Compound & Space group & Functional & Remark & Result \\
\hline
MgCd3Se4 & No. 215 & LDA & doubtful & total (electronic + ionic) dielectric constant 10 \\
YAgSe2 & No. 164 & PET-OMAD-S+D3(BJ) (machine-learned potential) & - & Voigt–Reuss–Hill shear modulus 26.07 GPa; Hill-averaged Young's modulus 69.53 GPa; elastic constant C11 105.2 GPa; elastic constant C12 49.55 GPa; elastic constant C13 50.50 GPa; elastic constant C33 116.6 GPa \\